First-principles data

crystal; symmetry; system; functional; change in resistivity ρ on lowering the assumed scattering rate from Γ to Γ/10 [%]; DMFT power factor in the paramagnetic state at 600 K [μW/(cm K²)]; DMFT-calculated κel at 600 K [W/m·K]
Fe3Cu3Zn2; P4/mmm; double counting: fixed, bands: r2scan, kelvin: 600; r2SCAN+DMFT at 600 K with a fixed double counting; 15; 0.7; 19.6